Calculated properties

Crystal & Space group & System & Theory & Remark & Result \\
\hline
antiparallel bilayer PtSe2 with AbC AcB stacking & - & biaxial strain ε = +2%, site order: bottom to top, uppercase = anion & rev-vdW-DF2 with spin-orbit coupling & not checked against measurements & valence band maximum with respect to the top-side vacuum level, at 0.21 of the Γ→K distance -5.160 eV; fraction of the VBM state localized on layer 1 from the bottom 53 %; fraction of the VBM state localized on layer 2 from the bottom 47 %; E_C − E_vac (vacuum above, CBM at k = Γ + 0.50(M − Γ)) -4.809 eV; layer 1 contribution to the CBM (layers counted from the bottom) 44 %; layer 2 contribution to the CBM (layers counted from the bottom) 56 % \\
indium(III) antimonide (InSb) & F-43m & tensile loading in the [110] direction, uniaxial stress state & r2SCAN & - & Young's modulus E in the linear elastic regime 60 GPa \\
Si dangling bond (backed by two O and one Si) with added SH near the interface of SiO2 on Si(110) & - & 1.4 Å into the a-SiO2 from interface 1 & HISS & one site in one model; the site was built around H, so may be tight; a lower structure may be missing; not checked against measurements & passivation reaction energy (negative if exothermic) exchanging atoms with orthorhombic S8 and H2 molecules (Fermi level at mid-gap of Si) -1.75 eV; passivation reaction energy ΔE_r (products minus reactants, H2S source, 1/2 H2 by-product, E_F at mid-gap of Si) -1.25 eV \\
Cu (111), bare & - & bis(cyclopentadienyl)cobalt adsorbed on a full inhibitor layer of acetic acid (bound by AcOH → C2H3O2* + ½ H2; 6.7 per nm²), less one molecule per cell,, cell footprint 1.48 nm², gas pressure set to 10 Pa & transition-state theory on optB88-vdW//r2SCAN+rVV10 & not checked against measurements; with estimated vibrations & log10 of the equilibrium fractional coverage by the intact molecule at 250 °C, ignoring reactions -4.1 \\
neutral Zr atom interacting with a neutral Pb atom in vacuum & - & lowest-energy electronic solution found, classical scattering integral over the repulsive part of the pair potential, energy as E_CM & scalar-relativistic CCSD(T) & not checked against measurements; less sure, as one determinant describes the pair poorly & diffusion cross section at 100 eV 5.79 Å²; diffusion cross section at 300 eV 3.66 Å²; diffusion cross section at 1000 eV 2.08 Å²; diffusion cross section at 3000 eV 1.15 Å² \\
bare Si(001)-2×1 & - & reaction SnCl2(g) → SnCl2* (addition to dangling bonds; the Sn atom bridges the two sites) at neighbouring atoms of two dimers in one row (bare Si and bare Si), lateral cell size 2.36 nm² & r2SCAN+rVV10 & its k-points omit Γ, so the gap may be too wide & highest occupied orbital energy E_HOMO of the unreacted slab (vacuum level at zero) -5.35 eV; E_LUMO − E_vac of the slab before reaction -4.77 eV \\
rock salt ZnO with Sc on 4.17% of the cation sites and compensating vacancies on 2.08% of the cation sites & - & stress-free, one quasi-random Zn45Sc2O48 cell & HSE06 on r2SCAN+rVV10 geometries & the same calculation in r2SCAN+rVV10 missed its lab check & relative energy with respect to the wurtzite phase 206.2 meV per formula unit \\
amorphous oxide with a metal composition of In:Ga:Zn = 1:3:2 & - & O atom (of a hydroxyl; neighbours Ga at 1.94 Å (which has 5 O), Ga at 2.00 Å (5 O); H at 0.971 Å; 0.97 Å from the defect) at an O vacancy holding two H (charge +2; as one H on metal and a hydroxyl; the missing O was bonded to 1 In, 1 Ga and 2 Zn; nearest metals Ga at 1.7 Å, Zn at 2.1 Å, Zn at 2.3 Å, In at 2.8 Å and Ga at 3.5 Å) & LAK on r2SCAN geometries & such values missed their lab check; a learned potential made the glass & ¹⁷O quadrupolar coupling constant C_Q 7.47 MHz; η (EFG) 0.71 \\
gas-phase reaction AsCl2(OMe) → AsCl2 + OMe & - & - & a collision-limit estimate on ωB97M-V//PBE0-D3(BJ) & not checked against measurements & log10(k∞,max/s⁻¹) at 200 °C -14.6; log10(k∞,max/s⁻¹) at 300 °C -8.8; log10(k∞,max/s⁻¹) at 400 °C -4.7 \\
dmbd adsorbed on Ru(0001) & - & dmbd: 2,3-dimethylbutadiene & RPBE//rev-vdW-DF2 & the same calculation in rev-vdW-DF2 missed its lab check on binding energies & adsorption free energy in the harmonic approximation at 200 °C and 10 Pa 0.64 eV; adsorption free energy in the harmonic approximation at 300 °C and 10 Pa 0.94 eV; adsorption free energy in the harmonic approximation at 400 °C and 10 Pa 1.23 eV \\
Nd-doped monoclinic HfO2 (P21/c) with Nd on 18.8% of cation sites and charge-compensating vacancies on 4.69% of O sites & - & fully relaxed, single Hf26Nd6O61 SQS & r2SCAN+rVV10 & - & density 9.382 g/cm³; effective polar optical phonon frequency 310 cm^-1 \\
surface step Al(C2H5)3* + CuI* → Al(C2H5)3I* + Cu* on the aluminum-terminated (001) face of θ-CuAl2 & - & - & optB88-vdW//rev-vdW-DF2 & the same calculation in rev-vdW-DF2 missed its lab check; the surface itself rearranges; further bonds break past the saddle & ΔE‡ from the separately adsorbed reactants 0.48 eV \\
wurtzite Zn0.67Mg0.33O:Li (4.17% of cation sites) with compensating O vacancies (2.08% of O sites) & - & fully relaxed, single Zn30Mg16Li2O47 SQS & r2SCAN+rVV10 & not checked against measurements & stiffened longitudinal acoustic velocity along c 6.68 km/s \\
non-crystalline ZrO2 & - & reaction Zr-O + H2 → Zr-H + H-O of one molecule with one Zr-O bond, single site picked for low TS energy, d(Zr–O) = 2.01 Å, attacked Zr coordination 7 O, leaving O coordination 2 Zr, ∠Zr–O–Zr = 150°, results for the product & r2SCAN+rVV10 & a learned potential made the glass; other bonds change too; the attacked bond doesn't fully break & Zr···O separation of the attacked centre and the leaving atom 2.22 Å; Zr–H distance (attacked atom to the molecule's attacking atom) 1.95 Å; attacking hydrogen–transferred hydrogen separation 2.13 Å; O(leaving)–H(transferred) distance 0.98 Å \\
12.5 cat.% La + 6.25 cat.% Ce co-doped tetragonal HfO2 (P42/nmc) with compensating O vacancies on 3.12% of O sites & - & fully relaxed, single Hf26La4Ce2O62 SQS & r2SCAN+rVV10 & this method missed its lab check; the tetragonal cell is distorted, and is tetragonal only on average; the cell is held, and may deform if free & mean strain-clamped static permittivity, electronic plus ionic 36.4; minimum principal static dielectric constant (clamped, constant strain) 26.2; second-largest principal static permittivity at constant strain 27.3; largest principal static relative permittivity ε^S 55.8 \\
gallium-doped wurtzite AlN (16.7% of cation sites) & - & zero stress, one Al40Ga8N48 SQS supercell, best unconstrained minimum-energy path found for switching 48 f.u. & HSE06 on r2SCAN+rVV10 geometries & - & calculated band gap E_g (at the transition state) 4.75 eV \\
gaseous TiI3⁻ & - & triplet, anion of: titanium triiodide & ωB97X-D3(BJ) & - & vibrational wavenumber in the harmonic approximation (mode 1 out of 6, lowest first) 35 cm^-1; vibrational wavenumber in the harmonic approximation (mode 2 out of 6, lowest first) 40 cm^-1; vibrational wavenumber in the harmonic approximation (mode 3 out of 6, lowest first) 62 cm^-1; vibrational wavenumber in the harmonic approximation (mode 4 out of 6, lowest first) 130 cm^-1; vibrational wavenumber in the harmonic approximation (mode 5 out of 6, lowest first) 271 cm^-1; vibrational wavenumber in the harmonic approximation (mode 6 out of 6, lowest first) 291 cm^-1 \\
gas-phase reaction SiH2(NMe2)2 → SiH(NMe2) + HNMe2 & - & - & transition-state theory on ωB97M(2)//PBE0-D3(BJ) & not checked against measurements & log10 of the first-order rate coefficient at the high-pressure limit, in s⁻¹, at 200 °C -18.3; log10 of the first-order rate coefficient at the high-pressure limit, in s⁻¹, at 300 °C -12.7; log10 of the first-order rate coefficient at the high-pressure limit, in s⁻¹, at 400 °C -8.8 \\
hydroxylated α-cristobalite SiO2(101) with 4.9 single silanols per nm² & - & reaction O-SiMe3* + H → O-SiMe2(CH2)* + H2 (hydrogen abstraction by a radical; following O-H* + SiMe3(NMe2) → O-SiMe3* + HNMe2; the grafted Si is bonded to one O of the surface), lateral cell area of 1.63 nm² & RPBE//r2SCAN+rVV10 & not checked against measurements & transition-state energy relative to the adsorbed state 0.25 eV; TS energy vs. separated reactants 0.29 eV; E_a,rev (from adsorbed products) 0.47 eV; ΔE‡_overall, largest rise from any state to a subsequent one, desorption step included 0.29 eV \\
the gas-phase ion-pair formation e⁻ + SF2Br → SFBr⁺ + F⁻ + e⁻ & - & - & PBE0-D3(BJ)//ωB97X-D3(BJ) & not checked against measurements & thermochemical threshold at 0 K 8.34 eV \\
bare (10-10) face of AlN & - & C atom (in C2H6N; bonded to 3 H and N; one of 2 alike) of the adsorbed product of the step SiMe3(NMe2) → SiMe3* + NMe2*, adsorbed at an areal density of 1.08/nm² & r2SCAN+rVV10 & the product may have lower forms & length of the C–H bond 1.10 Å; length of the C–N bond 1.45 Å; z coordinate relative to the highest non-hydrogen atom of the slab without adsorbate 2.5 Å \\
gaseous Ni(C2H5)I(CO)3 & - & - & ωB97X-D3(BJ) & - & dipole moment 4.51 D \\
neutral Fe atom interacting with a neutral Zr atom in vacuum & - & putative electronic ground state & scalar-relativistic r2SCAN & - & energy of the second-lowest electron configuration found relative to the lowest at r = 1.3 Å 0.72 eV; energy of the second-lowest electron configuration found relative to the lowest at r = 1.4 Å 0.75 eV; energy of the second-lowest electron configuration found relative to the lowest at r = 1.5 Å 0.83 eV; energy of the second-lowest electron configuration found relative to the lowest at r = 1.6 Å 0.95 eV \\
Ru atom inserted into amorphous Hf2Si2O5N2 & - & q = +1, mean over supercells & HSE06 on r2SCAN geometries & not checked against measurements; a learned potential made the glass; an electronic state is unsure; a lower path may be missing & barrier to diffuse 10 Å from its lowest-energy site 2.67 eV \\